4H-Ge (#194), (10-10) surface plane, 3.5 Å film, hydrogen-capped by r2SCAN+D3(BJ) (remark: doubtful: it includes the strain energy of another functional's geometry) -> surface energy referenced to the bulk and molecular H2 0.348 J/m2
Si, (111) surface plane, 15.7 Å film, hydrogen-capped by SCAN -> surface energy referenced to the bulk and molecular H2 0.116 J/m2
3C-SiC (F-43m), (110) surface, 7.7 Å film, hydrogen-capped by r2SCAN+D3(BJ) (remark: doubtful: it includes the strain energy of another functional's geometry) -> surface energy referenced to the bulk and molecular H2 0.135 J/m2
ordered Si0.5Ge0.5 (#166), (11-20) surface plane, 4.0 Å film, hydrogen-capped by PET-OMat-S (machine-learned potential) -> surface energy referenced to the bulk and molecular H2 0.153 J/m2
ordered Sn0.5Ge0.5 (#216), (110) surface plane, 6.5 Å film, hydrogen-capped by GGA-PBEsol -> surface energy referenced to the bulk and molecular H2 0.398 J/m2
SnSi2 (#74), (110) surface plane, 7.7 Å film, hydrogen-capped by GGA-PBE -> surface energy referenced to the bulk and molecular H2 0.145 J/m2
SnSiGe2 (I-42d), (110) surface, 6.3 Å film, hydrogen-capped by PET-OMAD-S (machine-learned potential) -> surface energy referenced to the bulk and molecular H2 0.317 J/m2
Si3GeSn2 (#44), (100) surface plane, 6.1 Å film, hydrogen-capped by GGA-PBEsol -> surface energy referenced to the bulk and molecular H2 0.213 J/m2
ordered Sn0.5Ge0.25Si0.25 (#160), (11-20) surface plane, 4.3 Å film, hydrogen-capped by GGA-PBE -> surface energy referenced to the bulk and molecular H2 0.325 J/m2
diamond (C), (111) surface plane, 12.4 Å film, hydrogen-capped by LAK (remark: doubtful: it includes the strain energy of another functional's geometry) -> surface energy referenced to the bulk and molecular H2 -1.188 J/m2
ordered Sn0.25Si0.75 (#42), (010) surface plane, 14.5 Å film, hydrogen-capped by optB88-vdW -> surface energy referenced to the bulk and molecular H2 0.313 J/m2
SiSn (Ama2), (100) surface, 8.4 Å film, hydrogen-capped by PET-OMat-S (machine-learned potential) -> surface energy referenced to the bulk and molecular H2 0.065 J/m2
ordered Ge0.75Si0.25 (#186), (10-10) surface plane, 13.7 Å film, hydrogen-capped by TPSS (remark: doubtful: it includes the strain energy of another functional's geometry) -> surface energy referenced to the bulk and molecular H2 0.259 J/m2
ordered Ge0.25Si0.75 (#160), (11-20) surface plane, 3.9 Å film, hydrogen-capped by PW91 (remark: doubtful: it includes the strain energy of another functional's geometry) -> surface energy referenced to the bulk and molecular H2 0.153 J/m2
SnSi5 (#119), (100) surface plane, 5.9 Å film, hydrogen-capped by GGA-PBEsol -> surface energy referenced to the bulk and molecular H2 0.193 J/m2
SnGe5 (#44), (010) surface plane, 6.2 Å film, hydrogen-capped by GGA-PBEsol -> surface energy referenced to the bulk and molecular H2 0.371 J/m2